Simulation summary

Crystal  Symmetry  Theory  Result
orthorhombic LiAlSe₂  No. 33  TASK  computed Eg^dir − Eg (TASK) 0.09 eV
orthorhombic ZnGa₂GeN₄  No. 31  hybrid DFT (HSE06)  magnetic moment per atom 0.00 Bohr magnetons per atom